Simulation summary

When Ni2Co5Pt3 (P3m1) is calculated with PET-OMat-S (machine-learned potential), the formation energy is 0.1 eV per atom. We ran GGA-PBEsol on L12 PaIr₃ (-1.2% equibiaxial strain in (001)) and found that its theoretical band gap is 0.0 eV. When zirconium diselenide (P3̄m1, trigonal) (+2% [11̄00] uniaxial strain) is calculated with PBE+D3(BJ), the lowest optical phonon at the zone centre (negative if imaginary) is 99.91 cm⁻¹. When a freestanding sheet of CuGaAsCl (in the unit cell of CuScAsCl) is calculated with GGA-PBE (remark: doubtful), the work function is 4.4 eV.